DFT results

orthorhombic CuRhY2As2(011) (space group Pmmn, #59) was studied in r²SCAN, where its surface energy per unit area equals 1.14 J/m2.
Within r²SCAN, rhombohedral BeSe (space group R3m, #160) is found to have a cell volume per atom of 17.2 Å^3/atom.
hexagonal NaZr4Al3C5Bi2 (space group P-6m2, #187) was studied in r²SCAN, where its computed bandgap energy equals 0.00 eV.
tetragonal VAl2O4 (space group P4_122, #91) was studied in r2SCAN+U, where its mass density equals 4.19 g/cm^3 and its decomposition energy (negative if stable) equals 25 meV/atom.
Rb4Lu3BiO8 (space group P63/mmc) was studied in r2SCAN+rVV10, where its magnetic moment equals 0.00 μ_B/atom.
rhombohedral SnGaNi(01-15) (space group R-3m, #166) (non-spin-polarized) was studied in r²SCAN, where its surface energy per unit area equals 0.91 J/m2.
Within r²SCAN, tetragonal AlZn2Hf (space group P4/mmm, #123) is found to have a cell volume per atom of 16.1 Å^3/atom.
tetragonal ZnCN2(110) (space group I-42d, #122) was studied in r2SCAN+rVV10, where its valence band maximum below the vacuum level equals 6.29 eV.
orthorhombic MoNbN3(021) (space group Cmcm, #63) was studied in r²SCAN, where its work function equals 5.45 eV.
Hf4B2Te (space group P63/mmc) was studied in r²SCAN, where its E_form equals -0.60 eV/atom.
Within r²SCAN, monoclinic AlGaCs2Se4 (space group C2, #5) is found to have a bulk modulus B0 of 14 GPa.
Co2Pt3Ge3 (space group Pbam) (no spin) was studied in r²SCAN, where its cell volume per atom equals 14.2 Å^3/atom.
tau1-Al3Fe3Si2(01-1) was studied in r²SCAN, where its surface energy per unit area equals 1.92 J/m2.
CrFe2Pd4 (space group C2/m) was studied in r²SCAN (remark: the magnetic order is undecided), where its magnetic moment equals 0.54 μ_B/atom.
The (20-21) surface of Hf2Au (space group P63/mmc) was studied in r²SCAN, where its work function equals 4.10 eV.
LiAg3PbTiO6 (space group C2) was studied in HSE06, where its computed smallest direct band-gap energy Eg,dir equals 2.16 eV and its computed band gap including spin-orbit coupling equals 2.16 eV.